compound	space group	functional	result	experiment
Na4CdAs2	R-3m	a fit to the RPA's screening (on r2SCAN's bands)	inverse screening length 1.01 Å⁻¹	-
Fe2MoO4	Imma	r2SCAN+U	magnetic moment 0.14 μB per atom	Fe2MoO4 (inverse spinel, Fd-3m): saturation moment per atom = 0.0257 μB (0 K)
ZnBeS2	I-42d	PBE	E_f -0.86 eV/atom	-
KNa2Ni3O6	C2/m	r2SCAN+U	largest site-resolved magnetic moment 1.05 Bohr magnetons; net magnetization 0.00 T; E(lowest non-FM order) − E(FM) -5 meV per magnetic atom	-